Formula; System; Method; Remark; Electric quadrupole coupling constant C_Q of the O-17 nucleus [MHz]
amorphous InGaZnO4 of low density (4.75 g/cm³); O atom (bonded to 2 In and 1 Ga at 1.90 to 2.07 Å), defect-free, quenched sample 8; HSE06 on r²SCAN geometries; "such values missed their lab check; a learned potential made the glass"; 5.73